Calculated properties

r2SCAN gives Zn at an interstitial site (Zn_i) in bromellite (BeO) (lowest-energy structure on the migration pathway) (remark: a rival form or path lies close; not checked against measurements) a lowest principal value of the elastic dipole (positive if it expands the crystal) (charge 0) of 20.2 eV, a middle principal value of the elastic dipole (positive if it expands the crystal) (charge 0) of 25.1 eV and a highest principal value of the elastic dipole (positive if it expands the crystal) (charge 0) of 43.4 eV.